| Crystal | Symmetry | Case | Theory | Remark | Surface energy σ [J/m²] |
|---|---|---|---|---|---|
| ordered Sc₀.₁₂₅Al₀.₈₇₅N | Cm, monoclinic | (010) facet | r2SCAN+rVV10 | - | 3.44 |
| KMg5Pt2 | Immm | (010) surface | r2SCAN+rVV10 | - | 0.79 |
| ZrMo₂O₈ | Pmn2₁, orthorhombic | (120) facet | r2SCAN | - | 0.59 |
| Ca₂PI | R3̄m, rhombohedral | (101̄4) facet | r2SCAN | - | 0.44 |
| EuGdPd2P2 | P63/mmc | (10-13) surface | r2SCAN | - | 1.22 |
| Ni₂Ge | Pnma, orthorhombic | (100) facet, no spin | r2SCAN | - | 1.37 |
| PdAg₃ | I4/mmm, tetragonal | (001) facet | r2SCAN | - | 1.19 |
| Ba₁₆LaAg₈Sc₇O₃₂ | I4/mmm, tetragonal | (001) facet | r2SCAN | perhaps lowered by a distortion | 0.99 |
| Pd₄Ge | P1̄, triclinic | (201̄) facet | RPBE | - | 0.99 |
| Nb₂B₃ | Cmcm, orthorhombic | (170) facet | r2SCAN | - | 2.66 |
| Nd2Ru2O7 | Fd-3m | (111) surface | r2SCAN | may be polar | 1.13 |
| NiBi₃ | Pnma, orthorhombic | (100) facet, no spin | r2SCAN+rVV10 | - | 0.39 |
| La₃RhBi | Pnma, orthorhombic | (103) facet | r2SCAN+rVV10 | - | 0.91 |
| Ta₈W | I4/mmm, tetragonal | (310) facet | r2SCAN+rVV10 | - | 3.15 |
| PtGe₂ | Pnnm, orthorhombic | (101) facet | r2SCAN | - | 0.96 |
| CuPt-type PdAg | - | (0001) facet | r2SCAN+rVV10 | - | 1.59 |